Calculated properties

At the DFT-PBE level, FeRh6B3 (space group Cm) shows an energy of formation of -0.3 eV/atom.